{"formula": "amorphous InGaZnO4 of low density (5.24 g/cm³)", "case": "O atom (bonded to 1 In, 1 Ga and 1 Zn; 3.10 Å from the defect) at interstitial H (charge +1; as a hydroxyl; nearest metals In at 2.6 Å, In at 2.7 Å, Ga at 3.0 Å, Ga at 3.1 Å and Zn at 3.1 Å)", "xc": "HSE06 on r²SCAN geometries", "remark": "such values missed their lab check; a learned potential made the glass", "electric quadrupole coupling constant C_Q of the O-17 nucleus [MHz]": 6.40}